MACE-MPA-0 (machine-learned potential) run on MnPtO4 [I4_1md] (remark: without LO-TO splitting) finished: top zone-centre optical mode = 620 1/cm
SevenNet-0 (machine-learned potential) run on Au3SeF2 [Immm] finished: ΔEf = -0.37 eV atom⁻¹
HSE run on LiS2 [P21/c] (remark: without LO-TO splitting) finished: top zone-centre optical mode = 624 1/cm
AK13 run on alpha-selenium(IV) oxide, -3% isotropic strain within the (001) plane finished: theoretical Eg^dir = 4.274 eV
GGA-PBEsol run on Fe3Al2Ge [P-3m1], constrained to the Fe3Al2Si lattice (remark: without LO-TO splitting) finished: top zone-centre optical mode = 407 1/cm
r²SCAN+rVV10 run on Ti2SSeTe2 [P3m1] (remark: without LO-TO splitting) finished: top zone-centre optical mode = 341 1/cm
HSE run on TiRu2Ni [P4/mmm] finished: ΔEf = -0.32 eV atom⁻¹
DFT-LDA run on MgYSiGe2 [P3m1], on the lattice of MgYGaGe2 finished: near-Fermi-level density of states (DOS, window half-width ≈ 0.2 eV) = 0.454 states/eV per atom